First-principles data

indium vanadium carbide (InVC2) in P6_3mc, hexagonal, (10-10) facet, d_slab = 14.8 Å by GGA-PBEsol → vacuum work function 4.9 eV